First-principles data

- tetragonal CuAl₂ (copper dialuminide) (I4/mcm, tetragonal), Cu-site Rh: RPBE (remark: not checked against measurements) ΔE_f relative to the most stable Rh site (Cu-rich limit set by E_f = 0 for a native defect) 0.00 eV, ΔE_f relative to the most stable Rh site (Al-rich limit set by E_f = 0 for a native defect) 0.00 eV, relative formation energy of Rh (most stable site = 0) at chemical potentials midway between the two limits 0.00 eV
- cubic RuAl (ruthenium monoaluminide) (Pm3̄m, cubic), Ru-site Rh: DFT-PBEsol (remark: not checked against measurements) ΔE_f relative to the most stable Rh site (Ru-rich limit set by E_f = 0 for a native defect) 0.00 eV, ΔE_f relative to the most stable Rh site (Al-rich limit set by E_f = 0 for a native defect) 0.00 eV, relative formation energy of Rh (most stable site = 0) at chemical potentials midway between the two limits 0.00 eV